Calculated properties

TiCl4/Co(0001), clean surface, molecular adsorption, coverage 1.19 nm⁻² / rev-vdW-DF2 / shortest adsorbate–surface Ti–Co distance 2.09 Å